UOs in Pmma; r2SCAN; volume 17.8 Å³ per atom
Sc5In3N in I4/mcm, no spin; PBE; volume 22.0 Å³ per atom
hafnium oxysulfide (HfOS) in P3m1; r2SCAN+rVV10; calculated band gap Eg 2.41 eV
Ta2S4I in P-3m1; r2SCAN+rVV10; magnetic moment per atom 0.19 μ_B/atom
ErMoB3 in P21/m, no spin; PBE; density ρ 8.63 g cm⁻³; electronic density of states at the Fermi level N(EF) 0.23 per eV per atom
lithium metaborate (LiBO2) in Aem2; r2SCAN+rVV10; magnetic moment per atom 0.00 μ_B/atom
Sr2OTe in P4/nmm; HSE06; calculated band gap Eg 2.80 eV
gallium(III) sulfide (Ga2S3) in P6122; HSEsol; calculated band gap Eg 3.07 eV; vs observed: Ga2S3 (Cc): band gap = 2.8 eV
K2NbVCl6 in C2/m; r2SCAN+U; formation energy -1.75 eV per atom
perovskite potassium vanadium trifluoride; spin-polarised G0W0 from HSE06 (with PBE+U's spin-orbit coupling added); conduction-band-edge exchange splitting ΔEex (G₀W₀/HSE06 + SOC) 0.00 eV; HSE06+G0W0 band gap with spin-orbit coupling 5.73 eV; E(lowest empty d) − E_CBM (G₀W₀/HSE06 + SOC) 2.34 eV
CaRhP in P63/mmc; r2SCAN+rVV10; volume 19.3 Å³ per atom
Ba2NiTeO6 in R-3m; r2SCAN; density ρ 6.63 g cm⁻³; energy above the convex hull of competing phases -48 meV/atom; atomization energy per atom 4.92 eV per atom
BiAl2AsO6 in P-1; r2SCAN+rVV10; volume 13.1 Å³ per atom
molysite (ferric chloride) in R-3; r2SCAN; density ρ 2.76 g cm⁻³; energy above the convex hull of competing phases -70 meV/atom; atomization energy per atom 3.23 eV per atom; vs observed: density = 2.898 g/cm³ (298 K), cohesive energy = 3.05 eV per atom (heats of formation)
ScMnCo2C in P4/mmm; r2SCAN; formation energy -0.16 eV per atom
FeVO(PO4) in P-1; r2SCAN+U; volume 11.4 Å³ per atom